Relaxed structures from a DFT study of the aqueous cleavage of the Si-N bond of Si(NH2)2(OH)-NH2 (a cluster model of silicon nitride) by two HF; 3 further explicit waters, its parts already together

They can include metastable forms and fragments. Learned potentials proposed many of the starting structures.

The reactants' complex (2 F, 15 H, 3 N, 4 O and 1 Si atoms, singlet), relaxed in B3LYP-D4 in a continuum of water:
25
pbc="F F F"
N 1.192 1.316 -0.063
Si 1.2 -0.044 -1.104
N 2.735 -0.596 -1.53
O 0.306 0.152 -2.436
N 0.349 -1.324 -0.099
F 1.369 -1.252 2.406
F 0.066 0.164 3.643
O -2.394 -0.446 0.289
O -1.143 1.512 1.626
O -2.325 0.393 -2.284
H 1.32 2.223 -0.515
H 1.798 1.276 0.76
H 3.546 -0.421 -0.94
H 2.884 -1.382 -2.16
H -0.689 0.274 -2.39
H 0.439 -2.261 -0.509
H 0.753 -1.372 0.872
H 0.708 -0.529 3.051
H -0.762 1.077 2.423
H -2.057 0.293 0.868
H -0.67 -1.139 0.018
H -0.388 1.522 0.99
H -3.125 -0.866 0.766
H -2.487 0.116 -1.346
H -2.625 1.313 -2.335

The products' complex (2 F, 15 H, 3 N, 4 O and 1 Si atoms, singlet), relaxed in B3LYP-D4 in a continuum of water:
25
pbc="F F F"
N -1.858 2.204 -0.846
Si -1.117 0.406 -0.627
N -0.542 -1.411 -0.485
O -0.614 0.844 0.859
N 2.745 1.034 -0.578
F -2.653 -0.142 -0.81
F 0.466 -0.723 2.514
O 2.222 -1.419 0.637
O -0.197 0.544 -1.998
O -1.425 -2.461 2.163
H 2.468 -0.542 0.226
H -2.335 2.348 -1.743
H 0.476 -1.489 -0.307
H -0.744 -1.942 -1.337
H 3.651 1.195 -1.022
H 2.587 1.816 0.062
H -0.674 -1.847 2.4
H -1 -1.905 0.3
H -2.55 2.4 -0.115
H 1.658 -1.181 1.413
H -0.172 0.204 1.507
H -0.185 1.377 -2.49
H -1.098 -3.352 2.353
H 2.033 1.103 -1.308
H -1.145 2.938 -0.767

An intermediate (2 F, 15 H, 3 N, 4 O and 1 Si atoms, singlet), relaxed in B3LYP-D4 in a continuum of water:
25
pbc="F F F"
N 0.886 -1.01 -2.404
Si 1.111 0.116 -1.146
N 1.008 -1.279 0.184
O -0.054 1.048 -0.455
N 1.386 1.549 -2.449
F 2.636 0.44 -0.601
F -1.47 0.35 1.605
O 0.798 0.001 2.881
O -3.466 1.998 2.038
O -1.866 -2.01 0.524
H 0.856 -0.769 -3.39
H 0.686 -1.994 -2.25
H 1.15 -0.91 1.139
H 0.086 -1.747 0.201
H -0.586 0.749 0.332
H -1.816 -1.14 0.999
H 2.166 1.369 -3.09
H 1.593 2.435 -1.978
H -0.113 0.149 2.517
H 0.557 1.717 -3.029
H 0.682 -0.626 3.611
H -2.698 1.392 1.869
H -3.206 2.841 1.64
H 1.717 -2.004 0.037
H -2.044 -2.666 1.214

An intermediate (2 F, 15 H, 3 N, 4 O and 1 Si atoms, singlet), relaxed in B3LYP-D4 in a continuum of water:
25
pbc="F F F"
N -0.774 -1.183 0.519
Si 0.06 -0.508 -1.086
N 0.822 0.06 -2.795
O -0.429 1.036 -0.852
N 1.599 -1.098 -0.575
F -0.957 -1.466 -1.956
F -1.608 1.874 1.234
O 2.586 0.906 1.257
O -3.449 0.088 0.861
O 0.182 0.639 2.729
H -0.362 -0.773 1.375
H -1.782 -0.952 0.561
H 0.108 0.506 -3.38
H 1.21 -0.713 -3.347
H 1.033 0.811 2.27
H 2.297 0.271 0.557
H 2.361 -1.219 -1.239
H 1.571 0.751 -2.68
H -0.7 -2.202 0.601
H 2.65 1.762 0.807
H 1.658 -1.816 0.146
H -3.873 -0.137 1.702
H -2.819 0.833 1.075
H -0.898 1.348 -0.017
H -0.487 1.18 2.235

An intermediate (2 F, 15 H, 3 N, 4 O and 1 Si atoms, singlet), relaxed in B3LYP-D4 in a continuum of water:
25
pbc="F F F"
N 1.281 1.034 -1.085
Si 0.336 -0.657 -0.613
N -0.939 -0.352 -2.063
O -0.558 0.136 0.524
N 1.784 -1.05 0.647
F 1.347 -1.351 -1.826
F -0.32 -2.207 -0.346
O -1.336 -1.13 2.656
O 0.646 2.023 1.841
O -2.578 1.531 -0.264
H 0.704 1.655 -1.66
H 2.155 0.892 -1.599
H -1.418 -1.229 -2.289
H -1.666 0.323 -1.792
H -3.378 1.1 0.07
H 2.64 -1.396 0.204
H 1.475 -1.777 1.299
H -0.518 -0.024 -2.937
H 1.497 1.572 -0.238
H -1.037 -0.675 1.797
H -1.601 -2.021 2.387
H 1.088 1.603 2.593
H 0.156 1.267 1.368
H 2.042 -0.244 1.225
H -1.802 0.976 0.1

An intermediate (2 F, 15 H, 3 N, 4 O and 1 Si atoms, singlet), relaxed in B3LYP-D4 in a continuum of water:
25
pbc="F F F"
N -2.2 0.276 2.064
Si -0.854 -0.484 0.835
N 0.345 -1.508 -0.315
O -1.241 0.687 -0.4
N 0.46 0.6 1.443
F -0.513 -1.648 2.05
F -2.116 -1.51 0.252
O 0.574 -0.661 -3.258
O 0.772 1.717 -1.908
O 2.708 0.962 -0.033
H -2.373 1.266 1.87
H -3.102 -0.204 1.991
H 0.074 -2.495 -0.328
H 0.366 -1.195 -1.297
H 3.084 0.101 -0.271
H 0.741 0.39 2.401
H 0.197 1.587 1.426
H 1.311 -1.475 0.022
H -1.907 0.209 3.043
H 1.445 -0.937 -3.578
H -1.95 0.393 -0.988
H 0.011 1.413 -1.348
H 1.555 1.524 -1.342
H 1.898 0.751 0.548
H 0.715 0.244 -2.88

An intermediate (2 F, 15 H, 3 N, 4 O and 1 Si atoms, singlet), relaxed in B3LYP-D4 in a continuum of water:
25
pbc="F F F"
N 1.629 -0.175 -1.761
Si 0.476 -1.203 -0.586
N -0.778 -2.223 0.487
O 1.14 -0.474 0.789
N -0.891 0.179 -0.794
F -0.216 -1.918 -1.979
F 1.601 -2.461 -0.529
O 0.085 1.802 1.737
O 0.948 2.519 -0.594
O -1.869 0.132 2.03
H 2.603 -0.47 -1.64
H 1.408 -0.282 -2.755
H -0.275 -2.915 1.05
H -1.288 -1.618 1.149
H -2.691 0.593 2.246
H -1.499 0.248 0.036
H -0.475 1.115 -0.915
H -1.473 -2.737 -0.063
H 1.595 0.832 -1.538
H 0.573 2.085 2.523
H 0.755 0.373 1.151
H 0.641 2.354 0.367
H 0.629 3.401 -0.832
H -1.493 0.001 -1.602
H -1.137 0.845 2.021

An intermediate (2 F, 15 H, 3 N, 4 O and 1 Si atoms, singlet), relaxed in B3LYP-D4 in a continuum of water:
25
pbc="F F F"
N 1.298 -0.523 -0.499
Si 0.419 0.578 0.521
N 1.182 2.022 1.232
O -1.233 0.394 0.669
N 0.017 1.689 -1.095
F 3.53 2.27 0.483
F 0.785 -0.342 1.908
O -1.975 -2.148 1.481
O -0.624 -2.573 -0.914
O -2.53 -0.59 -1.662
H 2.024 -1.075 -0.044
H 1.622 -0.231 -1.419
H 0.75 2.92 1.001
H 1.241 1.972 2.251
H 0.844 2.13 -1.51
H -0.646 2.443 -0.887
H -0.42 1.127 -1.833
H 2.525 2.155 0.799
H -1.492 -2.463 0.682
H -1.505 -0.405 1.177
H -1.51 -2.549 2.231
H 0.112 -1.906 -0.828
H -0.214 -3.387 -1.242
H -1.983 -1.399 -1.635
H -2.216 -0.109 -0.868

An intermediate (2 F, 15 H, 3 N, 4 O and 1 Si atoms, singlet), relaxed in B3LYP-D4 in a continuum of water:
25
pbc="F F F"
N 1.96 -0.997 -1.587
Si 0.889 -0.814 -0.173
N -0.136 0.545 -1.175
O -0.539 -1.696 -0.139
N 1.228 0.379 1.043
F 1.745 -2.014 0.688
F 3.743 0.718 -1.615
O -3.203 -0.907 -0.52
O -1.021 0.547 2.737
O -2.347 1.541 0.569
H 2.46 -1.889 -1.588
H 1.511 -0.905 -2.501
H 0.449 1.318 -1.508
H -0.592 0.148 -2.002
H -2.686 2.441 0.679
H -0.183 0.454 2.204
H 2.013 0.182 1.661
H -0.889 0.966 -0.605
H 2.973 -0.016 -1.592
H -2.296 -1.271 -0.428
H -0.471 -2.54 0.331
H -0.796 1.155 3.457
H -1.948 1.287 1.439
H 1.235 1.367 0.791
H -3.1 0.001 -0.166

An intermediate (2 F, 15 H, 3 N, 4 O and 1 Si atoms, singlet), relaxed in B3LYP-D4 in a continuum of water:
25
pbc="F F F"
N 1.215 1.451 0.298
Si -0.204 1.045 -0.619
N -1.239 0.892 1.025
O -0.48 -0.521 -1.057
N 0.84 1.209 -2.29
F -1.857 -4.459 -0.425
F -1.666 -2.3 0.438
O -0.146 -1.492 2.488
O -1.298 2.205 -1.114
O 2.331 -0.979 1.262
H 1.989 -0.144 0.846
H 1.992 1.922 -0.164
H -2.21 0.625 0.834
H -1.285 1.779 1.536
H 1.21 2.15 -2.467
H 1.644 0.573 -2.287
H 2.496 -1.58 0.519
H -0.859 0.181 1.674
H 1.101 1.85 1.229
H 0.747 -1.399 2.088
H -0.961 -1.16 -0.469
H -1.179 2.628 -1.976
H -1.772 -3.509 -0.045
H 0.282 0.953 -3.111
H -0.689 -1.919 1.786
